First-principles data

According to PBEsol on rescaled r²SCAN geometries, carbon in an interstitial position (C_i) in hexagonal hafnium (No. 194) (most stable site, C next to 6 Hf, C taken from diamond) (remark: the same calculation in r2SCAN missed its lab check on heats of solution) has an energy of solution ΔE_sol (ZPE not included) of -1.80 eV.
According to RPBE on r²SCAN geometries, Nb on Pt's site in PtAl2 (Fm-3m) (rich limits set by the pure elements or spontaneous vacancies, ignoring other compounds) (remark: not checked against measurements) has a heat of solution of bulk niobium at the Pt-rich limit of 4.51 eV and a heat of solution of bulk niobium at the Al-rich limit of 1.88 eV.
At the PBEsol on r²SCAN geometries level, an extra cobalt atom in amorphous SiOₓ where x = 1.75 (charge 0, mean over cells' lowest sites) (remark: not checked against measurements; the glass is a bond-switching model) shows an E_sol (ref. bulk Co) of 3.00 eV and a solution energy relative to a free cobalt atom of -2.82 eV.
According to r2SCAN, calcium on a lattice site (CaZr) in hexagonal zirconium (No. 194) (remark: not checked against measurements) has a solution energy of Ca relative to bulk Ca of 1.07 eV.